BaLaNO (space group R3m), gadolinium at the lanthanum position, on 1 of 7 sublattice sites by HSE06 hybrid DFT → calculated largest gap near EF 1.917 eV, calculated E_LUMO − E_HOMO 1.917 eV, total spin magnetic moment of the cell 7 μB, largest local magnetic moment (spin contribution) 6.865 μB
GeSb2S4 (space group R3m), chlorine at the sulfur position (site 1 of 4), doped with 25% chlorine and biaxially strained by -0.8% in the (0001) plane by rev-vdW-DF2 → unit-cell parameter c 39.68 angstrom, avg. dopant–NN distance (3 neighbors) 2.718 angstrom, relative change in volume per atom 3.543 %
(001) VIr2 surface (space group I41/amd), film thickness 5.8 Å by DFT (PBEsol) → average DOS within approximately ±0.2 eV of the Fermi level 1.316 states/eV per atom, largest local magnetic moment (spin contribution) 0.000 μB
half-Heusler HfRhAs (space group F-43m) by DFT-LDA (remark: doubtful: it includes the strain energy of another functional's geometry) → E_f -0.97 eV atom⁻¹
NiCu3, (001)-oriented film, t_film ≈ 13 Å, surface ∥ parent {10-10}_hex, Fe replacing the outermost Cu by HSE06 hybrid DFT → average DOS within approximately ±0.2 eV of the Fermi level 0.285 states/eV per atom, spin polarization near EF -16.76 %, largest local magnetic moment (spin contribution) 3.316 μB
stannite-type CZTSe, iridium at the copper position, on 1 of 8 sublattice sites by PET-OMat-S (machine-learned potential) → substitution energy E_sub 2.12 eV
MnAg6Pt2 (space group Immm) by DFT (PBEsol) → volume per atom 15.9 Å³/atom
(0001) Mg4Zn3 surface (space group P63/m), film thickness 11.5 Å by DFT (PBEsol) → average DOS within approximately ±0.2 eV of the Fermi level 0.410 states/eV per atom
CaTi2O4 (space group Cmcm), vanadium at the titanium position, on 1 of 12 sublattice sites by DFT (PBEsol) → average DOS within approximately ±0.4 eV of the Fermi level 0.398 states/eV per atom, spin polarization near EF -4.48 %, total spin magnetic moment of the cell 1.05 μB, largest local magnetic moment (spin contribution) 1.448 μB
La2YSc (space group R3m), (11-20) surface, 5.3 Å film by BLYP → calculated Eg 0.00 eV
Ga5AlSb6 (space group Pmm2), indium at the aluminum position, on 1 of 4 sublattice sites by DFT (PBEsol) → substitution energy E_sub 0.17 eV
pyrochlore Sc2Mn2O7, titanium at the scandium position, on 1 of 8 sublattice sites by DFT (PBEsol) (remark: doubtful: the cell isn't fully relaxed) → total spin magnetic moment of the cell 23.11 μB, largest local magnetic moment (spin contribution) 2.491 μB
MoIr4Cu3Al4 (space group C2) by r2SCAN meta-GGA → volume per atom 13.7 Å³/atom
TiCoNiZn (space group F-43m), palladium at the cobalt position, on 1 of 8 sublattice sites by DFT (PBEsol) → a 5.787 angstrom, avg. dopant–NN distance (8 neighbors) 2.570 angstrom, relative change in volume per atom 1.555 %
Hf4MnFe3 (space group P4/mmm), neutral hafnium antisite on the manganese site, 32 atoms/cell by MVS → average DOS within approximately ±0.4 eV of the Fermi level 0.937 states/eV per atom, spin polarization near EF -32.29 %, total spin magnetic moment of the cell 12.73 μB, largest local magnetic moment (spin contribution) 2.785 μB
Nb5Si2P (space group Fmmm), Ge substituting for Si, 1 in 8 by HISS → average DOS within approximately ±0.4 eV of the Fermi level 0.391 states/eV per atom
MoP2 (space group Cmc21), (100) surface, 6.2 Å film by r2SCAN+rVV10 → work function Φ 4.58 eV
Hf5TiN6 (space group P-6m2), tin at the titanium position, on 1 of 4 sublattice sites by SOGGA → average DOS within approximately ±0.4 eV of the Fermi level 0.276 states/eV per atom
trirutile-type MgBi2O6, lead at the bismuth position, on 1 of 8 sublattice sites by mBEEF (remark: doubtful: it includes the strain energy of another functional's geometry) → substitution energy E_sub 1.74 eV
(110) vacancy-ordered double perovskite rubidium hexabromopalladate surface, film thickness 3.6 Å by CHGNet 0.3.0+D3(BJ) (machine-learned potential) → surface energy 0.24 J/m^2
In3GaSb4 (space group Cm), sulfur at the antimony position (site 6 of 8), on 1 of 24 sublattice sites by PET-MAD-S 1.6 (machine-learned potential) → substitution energy E_sub -0.39 eV
(100) ZrMnPt2 surface (space group I4/mmm), film thickness 10.0 Å by HSE06 hybrid DFT → average DOS within approximately ±0.2 eV of the Fermi level 0.430 states/eV per atom, spin polarization near EF -17.20 %, largest local magnetic moment (spin contribution) 4.706 μB
ScInN2 (space group C2/c), C substituting for N (next to 3 In and 3 Sc), 1 in 16 by HSE06 hybrid DFT (remark: doubtful) → total spin magnetic moment of the cell 1 μB
NbW3SSe7 (space group Pm), neutral Se-on-W antisite (site 2 of 3), 24-atom cell by HSE06 hybrid DFT → average DOS within approximately ±0.4 eV of the Fermi level 0.348 states/eV per atom